First-principles data

[DFT-LDA] polar orthorhombic (Pca21) Hf0.5Zr0.5O2 with Tm on 12.5% of the cation sites and compensating vacancies on 3.12% of the O sites, stress-free, one quasi-random Hf14Zr14Tm4O62 cell (remark: not checked against measurements): average high-frequency dielectric constant ε∞ = 5.16